{"compound": "W_Zn-H complex near the a-HfO2/a-InGaZn4O7 interface", "system": "0.3 Å into the amorphous HfO2 from interface 1", "method": "TASK", "remark": "one site in one model; shallow levels aren't counted; the passivant doesn't stay bonded at the defect; includes a wider rearrangement of the stack", "stable charge with the Fermi level at the VBM of amorphous InGaZn4O7 [e]": 5, "stable charge with the Fermi level at the CBM of amorphous InGaZn4O7 [e]": 4}
{"compound": "N_O near the a-Al2O3/a-InGaZn4O7 interface", "system": "1.0 Å into the amorphous InGaZn4O7 from interface 1, at a site bonded to 1 Al + 2 Ga + 1 Zn", "method": "TASK", "remark": "one site in one model; shallow levels aren't counted; includes a wider rearrangement of the stack", "stable charge with the Fermi level at the VBM of amorphous InGaZn4O7 [e]": 3, "stable charge with the Fermi level at the CBM of amorphous InGaZn4O7 [e]": -1}